Calculated properties

Mg₃Rh₄Ta [#166] | DFT-r2SCAN | density of states at the Fermi energy: 0.26 per eV per atom
CoP4O11 [P21/c] | DFT-HSE06 | calculated band-gap energy: 5.12 eV
B-type holmium sesquioxide | DFT-r2SCAN (remark: 4f levels left out) | band gap pressure coefficient: 11.8 meV/GPa | calculated volume deformation potential of the band gap a_V: -1.92 eV | calculated hydrostatic deformation potential of the lowest direct gap (dE/d ln V): -1.73 eV | K: 162 GPa; vs expt.: Ho2O3 (Mn2O3 type, Ia-3): bulk modulus 134.68 GPa (polycrystal, 298 K, adiabatic, resonance)
GeTe₈V₄ [#216] | r²SCAN+rVV10 | ρ_calc: 6.27 g/cm3
FeMg₂Rh₄Ti [#123] | DFT-r2SCAN | volume scaling exponent of the magnetic moment: 0.57 | K: 175 GPa
tin(II) tungstate (SnWO₄) [#52] | DFT-r2SCAN | bulk-to-shear modulus ratio: 1.88 | longitudinal sound velocity v_L: 4.37 km s⁻¹ | transverse acoustic velocity: 2.44 km s⁻¹ | mean sound velocity v_m: 2.71 km s⁻¹ | Debye temperature θ_D: 337 K | minimum lattice thermal conductivity: 0.89 W m-1 K-1
GeO₆Ti₂ [#72] | r²SCAN shifted to the HSE06 gap | refractive index at 589 nm for light polarized along a: 1.79 | real part of the refractive index for E ∥ b at 589 nm: 1.79 | index of refraction along c at a wavelength of 589 nm: 1.76
CsF₃Rb₂ [#71] | DFT-r2SCAN | per-atom electron population of the occupied Cs(5p) states: 5.9 | cesium 5p band centre (filled states only, valence band top at zero): -5.28 eV | per-atom electron population of the occupied Rb(4p) states: 6.0 | rubidium 4p band centre (filled states only, valence band top at zero): -7.73 eV | per-atom electron population of the occupied F(2p) states: 5.8 | fluorine 2p band centre (filled states only, valence band top at zero): -0.53 eV